| Crystal | Symmetry | Method | Result |
|---|---|---|---|
| tetragonal BaIn₃Al | I4mm, tetragonal | r²SCAN | minimum indium–aluminum bond distance d_min 2.72 Å; minimum barium–indium bond distance d_min 3.71 Å |
| orthorhombic phosphorus trichloride | Pnma, orthorhombic | r2SCAN+rVV10 | minimum phosphorus–chlorine bond distance d_min 2.06 Å |
| triclinic Na₂PdIBr₆ | P1, triclinic | r2SCAN+rVV10 | minimum palladium–bromine bond distance d_min 2.49 Å; minimum iodine–bromine bond distance d_min 2.71 Å; minimum sodium–bromine bond distance d_min 2.86 Å |
| rhombohedral Li₈NpO₆ | R3̄, rhombohedral | r²SCAN | minimum lithium–oxygen bond distance d_min 1.88 Å; minimum neptunium–oxygen bond distance d_min 2.25 Å |
| Tl2Te2Se3 | C2/m | r2SCAN+rVV10 | minimum tellurium–selenium bond distance d_min 2.67 Å; minimum thallium–selenium bond distance d_min 3.18 Å |
| tetragonal KIn₂Br₃ | I4/mmm, tetragonal | r2SCAN+rVV10 | minimum potassium–bromine bond distance d_min 3.22 Å; minimum indium–bromine bond distance d_min 3.27 Å |
| triclinic Zn₃Ga₂Al₂ | P1̄, triclinic | r²SCAN | minimum zinc–gallium bond distance d_min 2.59 Å; minimum zinc–aluminum bond distance d_min 2.63 Å |
| monoclinic LuMo₂O₇F | P2/c, monoclinic | r²SCAN | minimum molybdenum–oxygen bond distance d_min 1.71 Å; minimum lutetium–fluorine bond distance d_min 2.11 Å |
| monoclinic Na₂NiPd₂O₆ | C2/m, monoclinic | r2SCAN+U | minimum palladium–oxygen bond distance d_min 2.01 Å; minimum nickel–oxygen bond distance d_min 2.04 Å; minimum sodium–oxygen bond distance d_min 2.38 Å |
| Sr2Rh4InGa3 | P-4m2 | r²SCAN | minimum rhodium–gallium bond distance d_min 2.49 Å; minimum rhodium–indium bond distance d_min 2.61 Å; minimum strontium–rhodium bond distance d_min 3.25 Å |
| triclinic C₃₂H₃₆FeN₄ | P1̄, triclinic | r2SCAN+rVV10 | minimum hydrogen–carbon bond distance d_min 1.08 Å; C–C nearest-neighbor distance 1.37 Å; minimum nitrogen–carbon bond distance d_min 1.37 Å; minimum nitrogen–iron bond distance d_min 1.92 Å |
| tetragonal Mg₄Ag₅Bi | P4/mmm, tetragonal | r²SCAN | minimum magnesium–silver bond distance d_min 2.84 Å; minimum silver–bismuth bond distance d_min 3.23 Å |
| cubic HfTiRuRh | F4̄3m, cubic | r²SCAN | minimum hafnium–rhodium bond distance d_min 2.74 Å; minimum hafnium–ruthenium bond distance d_min 2.74 Å; minimum titanium–ruthenium bond distance d_min 2.74 Å |
| tetragonal Cs₄TlF₅ | I4, tetragonal | r²SCAN | minimum thallium–fluorine bond distance d_min 2.37 Å; minimum cesium–fluorine bond distance d_min 2.95 Å |
| orthorhombic Y₂Pt₄Zn₅ | Fmmm, orthorhombic | r²SCAN | minimum platinum–zinc bond distance d_min 2.54 Å; minimum yttrium–platinum bond distance d_min 3.01 Å |
| tetragonal Ni₂IrSb | P4/mmm, tetragonal | r²SCAN | minimum nickel–iridium bond distance d_min 2.67 Å; minimum nickel–antimony bond distance d_min 2.67 Å |
| VPO4 | Pnma | r2SCAN+U | minimum phosphorus–oxygen bond distance d_min 1.52 Å; minimum vanadium–oxygen bond distance d_min 1.92 Å |
| Sc3BSb | Pm-3m | r²SCAN | minimum scandium–boron bond distance d_min 2.31 Å; minimum scandium–antimony bond distance d_min 3.27 Å |
| epidote (Ca₂FeAl₂Si₃O₁₂(OH)) | - | r2SCAN+U | minimum hydrogen–oxygen bond distance d_min 0.97 Å; minimum silicon–oxygen bond distance d_min 1.57 Å; minimum aluminum–oxygen bond distance d_min 1.84 Å; minimum iron–oxygen bond distance d_min 1.90 Å; minimum calcium–oxygen bond distance d_min 2.23 Å |
| monoclinic Cs₃Nd₂ScTe₆ | C2/m, monoclinic | r2SCAN+rVV10 | minimum scandium–tellurium bond distance d_min 2.99 Å; minimum neodymium–tellurium bond distance d_min 3.17 Å; minimum cesium–tellurium bond distance d_min 3.74 Å |
| cubic LaMgCuAu | F4̄3m, cubic | r²SCAN | minimum lanthanum–gold bond distance d_min 3.05 Å; minimum lanthanum–copper bond distance d_min 3.05 Å; minimum magnesium–copper bond distance d_min 3.05 Å |
| Ca4SbTe2I | I4/mmm | r2SCAN+rVV10 | minimum calcium–antimony bond distance d_min 3.02 Å; minimum calcium–iodine bond distance d_min 3.17 Å; minimum calcium–tellurium bond distance d_min 3.18 Å |
| Mn2Pd4GaSb | R-3m | r²SCAN | minimum palladium–gallium bond distance d_min 2.59 Å; minimum manganese–palladium bond distance d_min 2.63 Å; minimum palladium–antimony bond distance d_min 2.78 Å |
| monoclinic Pa₂Br₅ | P2₁/m, monoclinic | r2SCAN+rVV10 | minimum protactinium–bromine bond distance d_min 2.92 Å |